Task: estimate the r2SCAN with a full core hole result for an O atom (of a hydroxyl; neighbours Zn at 1.92 Å (which has 4 O), Zn at 2.03 Å (5 O), Zn at 2.15 Å (4 O); H at 0.973 Å; 0.97 Å from the defect) at interstitial H (charge +1; as a hydroxyl; nearest metals Zn at 2.4 Å, Zn at 2.5 Å, Zn at 2.7 Å, Zn at 2.8 Å and Ga at 3.1 Å) in amorphous mixed oxide of indium, gallium and zinc in the atomic proportions 3:1:2 (remark: such values missed their lab check; a learned potential made the glass).
Answer: ΔE_onset (O K-edge XAS, relative to the same atom without the defect) 3.00 eV and centre-of-gravity shift of the O K-edge absorption spectrum with respect to the same atom in the defect-free cell 1.09 eV

Q: What does TASK on r2SCAN+rVV10 geometries give for 2H-MoTe2 (space group P63/mmc) with N replacing 2.08% of the Te atoms (5.4×10²⁰ cm⁻³) (periodically doped bulk layered solid, neutral dopants, cell held at the pristine r2SCAN+rVV10 size and shape, no spin-orbit interaction) (remark: not checked against measurements; its carriers are neither clearly free nor bound)?
A: The CBM shift upon doping, with host-core alignment is 0.061 eV, the Bloch character retained by the conduction band edge is 86 %, the N-projected weight of the conduction-band edge is 0.1 % and the difference in conduction band edge energy between spin channels (minority minus majority) is 0.024 eV.

Task: estimate the LAK on r2SCAN geometries result for a Ga atom (bonded to 4 O; 3.54 Å from the defect) at interstitial H (charge +1; as a hydroxyl; nearest metals Ga at 2.3 Å, In at 2.5 Å, Zn at 2.5 Å, In at 2.8 Å and In at 3.4 Å) in amorphous InGaZnO4 (remark: such values missed their lab check; a learned potential made the glass; includes a lasting rearrangement of the glass).
Answer: ⁷¹Ga quadrupolar coupling constant C_Q -13.7 MHz

Q: What does r2SCAN ΔSCF on r2SCAN+rVV10 geometries give for a surface P atom (bonded to 3 In, and to Si of the adsorbate; 0.4 Å below the adsorbate-free surface's top heavy atom) beside reacted SiH2I2 (split into H2ISi (on In and P) and I (on In)) on bare InP(110) surface (adsorbed at a surface density of 0.68 × 10¹⁴ per cm²) (remark: its lab check passed, but had no case like this; other products may be lower)?
A: The P 2p3/2 core ionization energy (relative to the vacuum level of the surface with no adsorbate, calibrated using one experimental peak) is 133.96 eV, the P 2p3/2 chemical shift referenced to the substrate's own P 2p3/2 line is 0.64 eV, the initial-state contribution to the P 2p3/2 core-level shift relative to the substrate peak is 0.32 eV and the final-state contribution to the P 2p3/2 core-level shift relative to the substrate peak is 0.32 eV.

Q: What does r2SCAN+rVV10 give for the reaction Mg-O + NH3 → Mg-NH2 + H-O of one molecule with one Mg-O bond in amorphous MgSiO3 (at one 2.19 Å bond picked as typical, with the attacked Mg bonded to 6 O, and the leaving O to 1 Si and 3 Mg at angles of 90°, 90° and 99° to the bond, in the product) (remark: a learned potential made the glass; other bonds change too)?
A: The Mg···O separation of the attacked centre and the leaving atom is 3.54 Å, the Mg(attacked)–N(molecule) distance is 2.08 Å, the r(N_mol···H_transferred) is 4.88 Å and the internuclear distance r from the migrating H to the leaving-group O is 0.98 Å.

Task: estimate the transition-state theory with Eckart tunneling on ωB97M-V//ωB97X-D3(BJ) result for the homogeneous gas-phase protolytic reaction between PtF6 and CH3CH2OH producing Pt(CH3CH2O)F5 and HF (remark: this method missed its lab check on rates; in ωB97M-V at 300 °C it's limited by collisions, so only an upper bound; overstated, as the saddle lies below the reactants; strong spin-orbit coupling is left out).
Answer: high-pressure-limit log₁₀(reaction efficiency per collision) at 100 °C 0.0, high-pressure-limit log₁₀(reaction efficiency per collision) at 200 °C 0.0, high-pressure-limit log₁₀(reaction efficiency per collision) at 300 °C 0.0 and high-pressure-limit log₁₀(reaction efficiency per collision) at 400 °C 0.0

Q: What does r2SCAN+rVV10 with HSE06 band edges give for the point defect K_{Sb} in orthorhombic antimony selenide (Pnma) (at the 4c position, 6 × Se at ⟨d⟩ = 2.95 Å)?
A: The ZPL position for electron capture by a center of charge 0 is 0.75 eV.

Q: What does DFT-r2SCAN give for an O atom (bonded to 4 In; 3.15 Å from the defect) at an O vacancy holding one H (charge -1; as H on metal; the missing O was bonded to 3 In; nearest metals In at 1.8 Å, In at 2.1 Å, In at 2.7 Å, In at 3.5 Å and In at 3.6 Å) in amorphous indium zinc oxide with an atomic In:Zn ratio of 2:1 (remark: such values missed their lab check; a learned potential made the glass; it may ionize in a larger cell; metals trap two of the electrons, and in HSE06 such forms are almost never as stable as charge +1)?
A: The ¹⁷O quadrupolar coupling constant C_Q is 3.40 MHz and the asymmetry parameter η of the electric field gradient tensor is 0.72.

Q: What does DFT (LDA) give for (Mg, Hf) co-doped layered hexagonal GaN with 16.7% Mg and 16.7% Hf on the cation sites, layers held flat (wz (0001) in-plane lattice, ε∥ = +2%, 1 SQS, Ga32Mg8Hf8N48) (remark: not checked against measurements)?
A: The relative energy with respect to the wurtzite film is 236.9 meV per formula unit.

Q: What does DFT-PBEsol give for the band of the O-H stretch of OH bonded to Hf (mixed with the O-H stretch of OH bonded to Hf and In; one mode per cell) at the reacting site after the step Hf-O-H* + InMe3 → Hf-O-InMe2* + CH4 (earlier: HfCl4 binds at O-H and loses Cl as HCl, then H2O replaces the grafted group's Cl with OH, releasing HCl (three times)) on α-cristobalite SiO2(101) with 4.9 single silanols per nm² (1.6 nm² cell) (remark: not checked against measurements; noisy force constants; the product may have lower forms)?
A: The integrated IR absorption intensity per cell, polarised along the surface normal is 1.2 km/mol.

Task: estimate the harmonic transition-state theory on RPBE//rev-vdW-DF2 result for Ta(CH3)3Cl2* → Ta(CH2)(CH3)2Cl2* + H* on Cl-precovered, Si-terminated TaSi2(10-12) (7.9 Cl/nm²) (cell cross-section 1.53 nm^2) (remark: the surface itself rearranges; counts from the reactant's rearranged layer; the top may be too high, as its layer is in a higher form than the reactant's; may include a further rebuilding of the surface; may be too fast, as any rise to the separated fragments isn't counted).
Answer: log₁₀ of the reaction probability per gas-surface collision at 300 °C, without blocking by the layer -35.2

Q: What does rev-vdW-DF2 give for the reaction Al(C2H5)3F* → Al(C2H5)2F* + C2H5* on Al-terminated D0₂₃-ZrAl3(110)?
A: The Al–C distance in the transition state, breaking bond is 3.85 Å, the magnitude of the TS imaginary frequency with the slab atoms held fixed is 49 cm⁻¹, the q_Bader(ads) at the TS is -0.89 e and the ZPE difference between transition state and initial state is 0.01 eV.

Task: estimate the rev-vdW-DF2//r2SCAN+rVV10 result for a neutral Ge atom on Ga's site in GaAs(111)B-2×2 free of foreign adsorbates (periodic surface cell, 1.66 nm²) (remark: r2SCAN+rVV10 missed its lab check; includes a rearrangement of the surface; its electronic state is in doubt).
Answer: segregation energy from the 6th to the 2nd atomic layer, negative if favorable -0.22 eV

Task: estimate the DFT-HSE06 result for Tc on C's site in C (Fd-3m) (charge 0, spin 1/2, about D2d symmetry, nucleus: C with 4 C at 1.52 to 1.55 Å, 3.92 Å from the atom with the most spin, mean of 4 alike).
Answer: isotropic ¹³C hyperfine coupling constant 3.60 MHz, b(¹³C) (where A∥ = a + 2b) 0.72 MHz, spin density integrated over the atom's Voronoi cell 0.004 electrons, site-projected net spin of s character (PAW sphere) 0.001 electrons and spin-up minus spin-down p occupation in the atom's PAW sphere 0.002 electrons

Q: What does r2SCAN on HSE06 geometries give for the point defect Cu_{La} in hexagonal lanthanum oxide (charge +1, spin 1/2, about C1 symmetry, nucleus: La with 7 O at 2.29 to 2.70 Å, 2.68 Å from the atom with the most spin) (remark: a lower, rearranged state exists)?
A: The spin density integrated over the atom's Voronoi cell is 0.011 electrons.

Q: What does DFT-HSE06 give for the point defect Sc_{Si} in 3C-silicon carbide (ground-state structure at each charge state q) (remark: not checked against measurements)?
A: The change in defect formation energy at -1.5% volumetric strain under hydrostatic deformation, charge state -1, Fermi level at the VBM is 222 meV, the change in defect formation energy at +1.5% volumetric strain under hydrostatic deformation, charge state -1, Fermi level at the VBM is -218 meV, the E_f(ε) − E_f(0) for charge state q = -1 with EF at the VBM, biaxial strain ε = -2% in the (001) plane, most favorable orientation is 280 meV, the E_f(ε) − E_f(0) for charge state q = -1 with EF at the VBM, biaxial strain ε = +2% in the (001) plane, most favorable orientation is -562 meV, the change in defect formation energy at -1% strain under uniaxial stress along [110] for charge state -1, most favorable orientation, Fermi level at the VBM is 29 meV and the change in defect formation energy at +1% strain under uniaxial stress along [110] for charge state -1, most favorable orientation, Fermi level at the VBM is -148 meV.